DFT results

r²SCAN on r²SCAN+rVV10 geometries gives a Cl atom (bonded to Zr, and to W of the surface; one of 3 alike) of intact adsorbed ZrCl4 on clean W(110) (coverage 0.88 per nm²) (remark: partly dissociated, with a bond stretched by over 18%) a Bader charge of Cl (ground state) of -0.67 e, a Bader charge of Cl (with the core hole, counting its charge) of -0.08 e, an adsorbate's gain of Bader electrons with the core hole (which overstates the charge transfer) of 0.63 and a range of the initial-state Cl 2p3/2 shifts over the like atoms (highest less lowest) of 0.22 eV.

r²SCAN gives the V_Ta–Cl complex in tantalum diboride (P6/mmm) (Cl next to 10 B and 2 Ta) (remark: the real crystal is probably full of vacancies, unlike this ideal one) a Bader charge of Cl of -0.57 e and a Bader volume of Cl of 13.2 Å³.

r²SCAN on r²SCAN+rVV10 geometries predicts that a Cl atom (bonded to Mo; one of 2 alike) of intact adsorbed MoOCl4 on (-111)-oriented monoclinic ZrO2 after surface hydroxylation (4.5 × 10¹⁴ OH/cm² in bridging sites) (coverage 0.75 per nm²) (remark: a bond of the surface opens) has a Bader charge of Cl (ground state) of -0.50 e, a Bader charge of Cl (with the core hole, counting its charge) of 0.09 e, an adsorbate's gain of Bader electrons with the core hole (which overstates the charge transfer) of 0.24 and a range of the initial-state Cl 2p3/2 shifts over the like atoms (highest less lowest) of 0.18 eV.

r²SCAN on r²SCAN+rVV10 geometries gives a surface Cl atom (bonded to O of the adsorbate; 0.6 Å above the adsorbate-free surface's top heavy atom) beside reacted O3 (turned into ClO3 (with Cl from the slab, on Si)) on α-cristobalite SiO2(101) slab with a surface Cl density of 4.9 atoms/nm² (coverage 0.61 per nm²) (remark: other products may be lower) a Bader charge of Cl (ground state) of 0.08 e.

r²SCAN on r²SCAN+rVV10 geometries gives a Cl atom (bonded to Si; accepting 2 H bonds from O) of intact adsorbed SiH3Cl on a-HfO2 with OH coverage of 6.7 nm⁻² (coverage 0.84 per nm²) (remark: one small patch, and a learned potential made the glass; at best metastable, as a reacted form is lower) a Bader charge of Cl (ground state) of -0.77 e, a Bader charge of Cl (with the core hole, counting its charge) of 0.01 e and an adsorbate's gain of Bader electrons with the core hole (which overstates the charge transfer) of 0.19.

r²SCAN on r²SCAN+rVV10 geometries predicts that a Cl atom (in Cl3Ti; bonded to Ti; Cl-Ti 2.19 Å) of the adsorbed product of the step TiCl4 → TiCl3* + Cl* on Ge(100)-p(2×2) (clean, buckled dimers) (coverage 0.78 per nm²) (remark: the product may have lower forms; less sure, as electrons probably drifted into a level that the hole pulls down) has a Bader charge of Cl (with the core hole, counting its charge) of 0.05 e and an adsorbate's gain of Bader electrons with the core hole (which overstates the charge transfer) of 0.37.

r²SCAN predicts that an additional Cl atom in a-TaC (in one cell, at the highest saddle of the easiest endless path, with nearby atoms Ta 2.36, Ta 2.39, Ta 2.44, C 2.50, C 2.50, Ta 2.86, Ta 2.97 Å away) (remark: a learned potential made the glass) has a Bader charge of Cl of -0.77 e, a rough partial volume of Cl of 27.9 Å³ and a largest displacement of a host atom (one of C) of 1.96 Å.

r²SCAN on r²SCAN+rVV10 geometries gives a Cl atom (bonded to Zr, and to Cu of the surface; one of 4 alike) of intact adsorbed ZrCl4 on clean Cu(100) (coverage 0.99 per nm²) a Bader charge of Cl (ground state) of -0.64 e, a Bader charge of Cl (with the core hole, counting its charge) of -0.04 e and an adsorbate's gain of Bader electrons with the core hole (which overstates the charge transfer) of 0.62.

r²SCAN on r²SCAN+rVV10 geometries predicts that a Cl atom (bonded to Si; Cl-Si 2.20 Å) of intact adsorbed Si2Cl6 on bare Si0.5Ge0.5(100) in the p(2×2) buckled-dimer reconstruction (coverage 0.82 per nm²) (remark: one random arrangement of the alloy; at best metastable, as a reacted form is lower) has a Bader charge of Cl (ground state) of -0.75 e, a Bader charge of Cl (with the core hole, counting its charge) of -0.05 e and an adsorbate's gain of Bader electrons with the core hole (which overstates the charge transfer) of 0.32.

r²SCAN on r²SCAN+rVV10 geometries gives a Cl atom (bonded to Si and Co of the surface) of reacted GaCl3 (split into Cl2Ga (on Co and Si) and Cl (on Co and Si)) on Si-terminated bare CoSi2(111) surface (outermost trilayer Si-Co-Si) (coverage 0.91 per nm²) (remark: other products may be lower) a Bader charge of Cl (ground state) of -0.67 e, a Bader charge of Cl (with the core hole, counting its charge) of -0.09 e and an adsorbate's gain of Bader electrons with the core hole (which overstates the charge transfer) of 0.48.

r²SCAN on r²SCAN+rVV10 geometries predicts that a Cl atom (in Cl4Si2; bonded to Si) of the adsorbed product of the step O-H* + O-Si(SiCl3)Cl2* → (O)2Si(SiCl3)Cl* + HCl (earlier: Si2Cl6 binds at O-H and loses Cl as HCl; SiCl3 = trichlorosilyl) on hydroxyl-covered (0001) face of alpha-Al2O3 bearing 15.3 bridged OH groups per square nanometre (coverage 0.73 per nm²) (remark: the product may have lower forms) has a Bader charge of Cl (ground state) of -0.77 e, a Bader charge of Cl (with the core hole, counting its charge) of -0.01 e and an adsorbate's gain of Bader electrons with the core hole (which overstates the charge transfer) of 0.16.

r²SCAN on r²SCAN+rVV10 geometries gives a Cl atom (in Cl2Ti; bonded to Ti, and to Ti of the surface; one of 2 alike) of the adsorbed product of the step TiCl3* → TiCl2* + Cl* (earlier: TiCl4 dissociates at its bond to Cl) on bare TiN(100) (coverage 0.86 per nm²) (remark: the product may have lower forms) a Bader charge of Cl (ground state) of -0.68 e, a Bader charge of Cl (with the core hole, counting its charge) of -0.05 e and an adsorbate's gain of Bader electrons with the core hole (which overstates the charge transfer) of 0.66.